First-principles data

Q: What does DFT-r2SCAN give for a (110)-cut slab of GaInLaY (around 8 angstroms thick, outermost indium swapped out for lead)?
A: The electronic density of states near the Fermi level (within about 0.2 eV) is 0.800 states/eV per atom.

Task: estimate the rev-vdW-DF2 result for ZrPt7Ge2 (space group I4/mmm).
Answer: electronic density of states near the Fermi level (within about 0.2 eV) 0.265 states/eV per atom

Task: estimate the DFT-HSE06 result for an AuPt2Sr4(0001) slab (space group R-3m) (8.5-Å-thick slab).
Answer: electronic density of states near the Fermi level (within about 0.2 eV) 0.395 states/eV per atom

Q: What does WC give for a MoN2Ta(11-20) slab (space group P-3m1) (8.6-Å-thick slab)?
A: The electronic density of states near the Fermi level (within about 0.2 eV) is 0.481 states/eV per atom.

Q: What does DFT-r2SCAN give for Ge2MoSi2W (space group P4/mmm)?
A: The electronic density of states near the Fermi level (within about 0.2 eV) is 0.099 states/eV per atom.

Task: estimate the DFT-r2SCAN result for a N2TeU2(101) slab (space group I4/mmm) (7.3-Å-thick slab).
Answer: electronic density of states near the Fermi level (within about 0.2 eV) 0.473 states/eV per atom, electron spin polarization in an energy window around E_F 100 % and maximum site-projected spin moment 2.051 μB

Q: What does mTASK give for an IrLaZn(100) slab (space group Pnma) (10.6-Å-thick slab)?
A: The electronic density of states near the Fermi level (within about 0.2 eV) is 0.417 states/eV per atom.

Q: What does DFT-HSE06 give for the (11-20) surface of FeCo2Ni (space group R3m) (4.9 Å film) (remark: doubtful: the run may have ended in a false, metastable or unconverged electronic or spin state)?
A: The electronic density of states near the Fermi level (within about 0.2 eV) is 0.191 states/eV per atom, the electron spin polarization in an energy window around E_F is 50.65 % and the maximum site-projected spin moment is 3.386 μB.

Q: What does TASK give for an AgBiSn2(010) slab (space group P2_1/m) (13.0-Å-thick slab)?
A: The electronic density of states near the Fermi level (within about 0.2 eV) is 0.523 states/eV per atom.

Q: What does DFT-r2SCAN give for the (010) surface of Nb5Ru6Pd (space group Immm) (10.1 Å film)?
A: The electronic density of states near the Fermi level (within about 0.2 eV) is 0.651 states/eV per atom.

Q: What does DFT-HSE06 give for an AlC4TiV2(010) slab (space group C2/m) (5.9-Å-thick slab)?
A: The electronic density of states near the Fermi level (within about 0.2 eV) is 0.279 states/eV per atom.

Task: estimate the DFT (LDA) result for an Al4CoTi(010) slab (space group Amm2) (5.9-Å-thick slab).
Answer: electronic density of states near the Fermi level (within about 0.2 eV) 0.877 states/eV per atom

Q: What does DFT-HSE06 give for a Co2Ni4Pt3(001) slab (space group C2/m) (11.1-Å-thick slab)?
A: The electronic density of states near the Fermi level (within about 0.2 eV) is 0.227 states/eV per atom and the electron spin polarization in an energy window around E_F is -10.01 %.

Q: What does DFT-HSE06 give for a (11-20)-cut slab of AsCSb2Zr4 (thickness t ≈ 7 Å)?
A: The electronic density of states near the Fermi level (within about 0.2 eV) is 0.508 states/eV per atom.

Task: estimate the DFT-r2SCAN result for a GeHfNi(010) slab (space group Pnma) (5.7-Å-thick slab).
Answer: electronic density of states near the Fermi level (within about 0.2 eV) 0.715 states/eV per atom

Task: estimate the HISS result for ZrNi2Sn (space group P63/mmc).
Answer: electronic density of states near the Fermi level (within about 0.2 eV) 0.494 states/eV per atom

Task: estimate the DFT-r2SCAN result for an Au3Rh2Zn4(10-10) slab (space group P-3m1) (7.4-Å-thick slab) (remark: doubtful).
Answer: electronic density of states near the Fermi level (within about 0.2 eV) 0.386 states/eV per atom

Q: What does DFT-HSE06 give for an Al3Hf3IrSi2(10-10) slab (space group P-62m) (5.7-Å-thick slab)?
A: The electronic density of states near the Fermi level (within about 0.2 eV) is 0.304 states/eV per atom.

Task: estimate the rVV10 result for Mo2Se4Te2Zr (space group Cm).
Answer: electronic density of states near the Fermi level (within about 0.2 eV) 0.539 states/eV per atom

Q: What does DFT-r2SCAN give for a Co2Ni2Pt(110) slab (space group I4/mmm) (7.3-Å-thick slab)?
A: The electronic density of states near the Fermi level (within about 0.2 eV) is 1.071 states/eV per atom, the electron spin polarization in an energy window around E_F is -69.03 % and the maximum site-projected spin moment is 2.099 μB.

Task: estimate the HSEsol+SOC result for a ScZn2Zr(110) slab (space group P4/mmm) (9.2-Å-thick slab).
Answer: electronic density of states near the Fermi level (within about 0.2 eV) 0.561 states/eV per atom

Q: What does DFT-r2SCAN give for the (001) surface of Pt4Cu5Ge (space group P-1) (11.5 Å film) (remark: doubtful: the average over energy may be far from the value at the Fermi level itself, and can even change the other way)?
A: The electronic density of states near the Fermi level (within about 0.2 eV) is 0.318 states/eV per atom.

Task: estimate the vdW-DF3-opt1 result for a GaSc3Zn2(110) slab (space group P4/mmm) (4.7-Å-thick slab).
Answer: electronic density of states near the Fermi level (within about 0.2 eV) 1.373 states/eV per atom

Task: estimate the DFT-HSE06 result for a LaRh2Si2(100) slab (space group I4/mmm) (8.2-Å-thick slab).
Answer: electronic density of states near the Fermi level (within about 0.2 eV) 0.236 states/eV per atom